first intermediate in the wet H2O2 etch of WO3, cleaving the W-O bond of the cluster model WO2(OH)-OWO2OH in aqueous solution with the O-O bond of H2O2 retained, 3 further explicit waters, etchant at 1 mol/L, a path on which the metal first binds the new group; at this point: with the bond whole and a new group other than water on the metal
functional: ωB97M-V/SMD//B3LYP-D4
WBI of the W–O bond to the leaving group: 0.77